First-principles data

BaSrAuP in F-43m by DFT (LDA) → formation energy -0.91 eV per atom
rhombohedral CdHgBe$_5$S$_7$ in #160 by DFT-PBEsol → Θ$_D$ (elastic) 411.1 K
cubic Ru$_3$Pt in #221 by HSEsol → lowest Γ-point phonon frequency excluding acoustic modes (imaginary reported as negative) 144.5 cm⁻¹
tetragonal LaHg$_3$Al in #107, -1% (001) biaxial strain by DFT (LDA) → density of states within about 0.2 eV of the Fermi energy 0.398 states/eV per atom, total energy per atom referenced to zero strain 1.264 meV atom⁻¹, average in-plane stress (tensile positive) -0.912 GPa
triclinic Se$_4$I$_4$BrCl$_3$ in #1 by r2SCANh (remark: doubtful: it includes the strain energy of another functional's geometry) → formation energy referenced to the P1 phases of SeICl and SeIBr 0.749 meV atom⁻¹
Ag4Al3 in Immm, -2% biaxial strain in the (001) plane by DFT-r2SCAN → density of states within about 0.2 eV of the Fermi energy 0.227 states/eV per atom, total energy per atom referenced to zero strain 6.797 meV atom⁻¹, average in-plane stress (tensile positive) -3.454 GPa
rhombohedral silver aluminum disulfide in #166 by DFT-r2SCAN (remark: without LO-TO splitting) → highest optical phonon frequency at Γ 464 cm⁻¹
monoclinic Cs$_2$SrPb$_2$Se$_4$ in #12 by r2SCAN+rVV10 → direction-averaged hole mass m$_h$ (harmonic mean) 0.979 m_0